Simulation summary

Formula; Case; Method; Remark; net Bader charge of the iridium atom in the ground state [e]; Bader charge on Ir in the core-hole state, including the charge of the hole [e]; max–min spread in initial-state Ir 4f7/2 chemical shifts among like atoms [eV]
Ir(111) surface with a 1/4 ML (2×2) oxygen overlayer in fcc hollow sites; "surface Ir atom (bonded to 9 Ir, and to Cl of the adsorbate; 1.2 Å below the adsorbate-free surface's top heavy atom; one of 3 alike) beside reacted SiMe2Cl2 (split into C2H6ClSi (on Ir and O) and Cl (on Ir)), at a coverage of 0.98/nm²"; r2SCAN on r2SCAN+rVV10 geometries; other products may be lower; 0.07; -0.09; 0.18